DFT results

According to HSE06, extra N atom at an interstitial site near the SiO2/Si3N4 interface (depth of 5.9 Å in amorphous Si3N4 from interface 1, 3 Si neighbor(s) in charge state +1, 3 Si neighbor(s) in charge state -1) (remark: one site in one model) has a net spin moment (charge state -1) of 0.00 μB, a length of the N atom's shortest bond, to Si (charge state -1) of 1.660 Å and an intrinsic atomic orbital (IAO) charge of the N atom (charge state -1) of -1.13 e.